Computed values

At the HISS level, an O vacancy near the interface of SiO2 on the polar faces of Al0.25Ga0.75N (1.1 Å into the amorphous SiO2 from interface 2, the N face, (000-1), of Al0.25Ga0.75N against SiO2, total charge 0, reaction: Si-Si + H2O → Si-OH + H-Si) (remark: one path at one site in one model; the bonds that change differ from those named; an end point may not be fully relaxed; the path dips below its end; not checked against measurements) shows a formation energy of the final state from the neutral site and gas-phase H2O of -0.09 eV.